{"formula": "Zn2SiO4-II", "case": "under 9 GPa pressure", "xc": "DD-r2SCANH", "calculated energy gap [eV]": 6.7, "experiment": "Zn2SiO4 (willemite, R-3) at ambient pressure: band gap = 5.4 eV"}
{"formula": "triclinic Cu2CdSiS2TeSe", "sg": "P1", "xc": "WC", "calculated energy gap [eV]": 0.5}
{"formula": "monoclinic SnSH2", "sg": "Cm", "case": "fixed GeSH2 cell", "xc": "r2SCANh", "calculated energy gap [eV]": 2.7}
{"formula": "hexagonal HoCo3B2", "sg": "P6/mmm", "xc": "PBEsol+SOC", "calculated energy gap [eV]": 0.0}
{"formula": "rhombohedral Al7N2P4As", "sg": "R3m", "case": "fixed Ga7N2P4As cell", "xc": "HISS", "calculated energy gap [eV]": 1.0}
{"formula": "cubic Laves phase NbCr2", "case": "(001) biaxial strain, ε_∥ = +1.5%, ε_⊥ = 0", "xc": "HSE06", "calculated energy gap [eV]": 0.0}
{"formula": "MnP-type PdSi", "case": "(001) biaxial strain, ε_∥ = -3%, ε_⊥ = 0", "xc": "HSE06", "calculated energy gap [eV]": 0.0, "experiment": "unstrained PdSi (B31, Pnma): band gap = 0 eV (a metal, no gap)"}
{"formula": "trigonal SbSeCl", "sg": "P3m1", "xc": "HSE03", "calculated energy gap [eV]": 1.4}